Simulation summary

According to LDA, MgFe2B2 [I4/mmm] has an E_form of -0.27 eV per atom.

According to r2SCAN, ScMnGe [Pnma] (remark: doubtful: it includes the strain energy of another functional's geometry) has an E_form of -0.65 eV per atom.

According to LDA, HfMnSb [P4/nmm] (remark: doubtful: it includes the strain energy of another functional's geometry) has an E_form of -0.33 eV per atom.

According to PET-OMat-S (machine-learned potential), Ca3Ga [P4/mmm] has an E_form of -0.24 eV per atom.

At the MACE-MPA-0 (machine-learned potential) level, Cd2SnGeP3As [Pc] shows an E_form of -0.07 eV per atom.

According to BEEF-vdW, Ag12Sn2BiPb [I4/mmm] (remark: doubtful: it includes the strain energy of another functional's geometry) has an E_form of 0.06 eV per atom.

According to PBEsol, Cd3Se2Te [P31m] has an E_form of -0.49 eV per atom.

At the SevenNet-0 (machine-learned potential) level, YMnCuSb2 [I-4m2] (remark: not the ground state) shows an E_form of -0.35 eV per atom.

At the r2SCAN+SOC level, In2GaAl2P5 [I-4m2] shows an E_form of -0.54 eV per atom.

According to PET-MAD-S 1.6 (machine-learned potential), GaB2P3 [Imm2] has an E_form of -0.36 eV per atom.

At the LDA level, HfTi3C2N2 [R-3m] (remark: doubtful: it includes the strain energy of another functional's geometry) shows an E_form of -1.55 eV per atom.

At the SevenNet-l3i5 (machine-learned potential) level, Pb2HgTe2Cl2 [C2/m] (remark: doubtful: it relaxed to a cell whose proportions differ from the given one's by over 8%) shows an E_form of -0.58 eV per atom.